Simulation summary

| Crystal | Space group | Method | Result |
|---|---|---|---|
| monoclinic AgRhF₅ | C2/c | r2SCAN | m(Ag) 0.21 μB; m(Rh) 0.39 μB |
| orthorhombic MnIr₃Al₄ | Pmmm | r2SCAN | m(Mn) 3.10 μB |
| C24H22CoN8O4S2 | P-1 | r2SCAN+rVV10 | m(Co) 2.59 μB |
| cubic Cs₄KPu₃Cl₁₂ | Im3̄m | r2SCAN+U | m(Pu) 5.19 μB |
| GaCrTe3 | Pnma | r2SCAN+rVV10 | m(Cr) 3.17 μB |
| tetragonal Tl₂CuCoF₆ | I4/mmm | r2SCAN+U | m(Cu) -0.75 μB; m(Co) 2.61 μB |
| tetragonal PdCrO₄ | I4₁md | r2SCAN | m(Pd) 0.03 μB; m(Cr) 1.77 μB |
| Sr3CaIrO6 | R-3c | r2SCAN | m(Ir) 0.47 μB |
| monoclinic Y₄PdGa | C2/c | r2SCAN | m(Ga) -0.06 μB |
| ScTiGe | I4/mmm | r2SCAN | m(Sc) 0.26 μB; m(Ti) 0.91 μB; m(Ge) -0.06 μB |
| cubic MoFe₄Ir | F4̄3m | r2SCAN | m(Mo) -1.07 μB; m(Fe) 2.57 μB; m(Ir) 0.32 μB |
| orthorhombic K₃GdGe₃O₈(OH)₂ | Pnma | r2SCAN | m(Gd) 6.84 μB |
| La2CoRhO6 | P21/c | r2SCAN+U | m(Co) 2.61 μB; m(Rh) 0.54 μB |
| monoclinic FeInGaF₆ | C2 | r2SCAN+U | m(Fe) 3.50 μB |
| tetragonal Sc₅Co₄Ni | P4/mmm | r2SCAN | m(Ni) 0.17 μB |
| cubic LaMgFe₄ | F4̄3m | r2SCAN | m(La) -0.32 μB; m(Mg) -0.18 μB; m(Fe) 2.68 μB |